With HSE06 ΔSCF on r2SCAN+rVV10 geometries, we obtain for a surface O atom (bonded to Si, and to Zr of the adsorbate; 0.3 Å below the adsorbate-free surface's top heavy atom) beside the adsorbed product of the step O-Zr(NMe2)3* → O-ZrH(NMe2)2* + MeN=CH2 (earlier: Zr(NMe2)4 binds at O-H and loses NMe2 as HNMe2) on (101) face of alpha-cristobalite SiO2 carrying 4.9 hydroxyls per square nanometre as single silanols (coverage 0.61 × 10¹⁴ cm⁻²) (remark: its lab check passed, but had no case like this; the product may have lower forms) a core-level O 1s binding energy (from the vacuum level of the adsorbate-free surface, calibrated to one measured line) of 536.39 eV and a core-level O 1s binding-energy shift (relative to the substrate's own line) of -1.57 eV.

With r2SCAN ΔSCF on r2SCAN+rVV10 geometries, we obtain for an O atom (bonded to C, and to Si of the surface; O-C 1.30 Å, O-surface Si 1.81 Å) of intact adsorbed W(CO)6 on clean NiSi(010) (Pnma setting, b the shortest axis) (coverage 0.89 × 10¹⁴ cm⁻²) (remark: its lab check passed, but had no case like this; the thin slab distorts; the surface is metastable, as it has a lower form; a bond of the surface opens) a core-level O 1s binding energy (from the Fermi level, calibrated to one measured line) of 531.82 eV.

Calculations on a surface O atom (bonded to 2 H and Zn; donating 2 H bonds to O; 0.6 Å above the adsorbate-free surface's top heavy atom) beside reacted acetylacetone (enol) (split into C5H7O2 (on Zn) and H (on O)) on (0001)-oriented wurtzite-phase ZnO, surface-hydroxylated to 5.6 bridging OH groups/nm² (coverage 0.92 × 10¹⁴ cm⁻²) with HSE06 ΔSCF on r2SCAN+rVV10 geometries (remark: the slab has an unscreened polarization field; the slab's own field lowers the top's lines by roughly 0.2 eV against the substrate's; other products may be lower) yield a core-level O 1s binding energy (from the vacuum level of the adsorbate-free surface, calibrated to one measured line) of 536.18 eV and a core-level O 1s binding-energy shift (relative to the substrate's own line) of 3.06 eV.

With PBEsol ΔSCF on r2SCAN+rVV10 geometries, we obtain for a surface O atom (bonded to H, Zn and Ga; donating an H bond to Br; 0.5 Å below the adsorbate-free surface's top heavy atom) beside reacted HBr (split into Br (on Ga) and H (on O)) on a-InGaZnO4 functionalized with OH at 6.9 groups/nm² (coverage 0.86 × 10¹⁴ cm⁻²) (remark: its lab check passed, but had no case like this; one small patch, and a learned potential made the glass; the surface is metastable, as it has a lower form; other products may be lower) a core-level O 1s binding energy (from the vacuum level of the adsorbate-free surface, calibrated to one measured line) of 536.54 eV and a core-level O 1s binding-energy shift (relative to the substrate's own line) of 1.90 eV.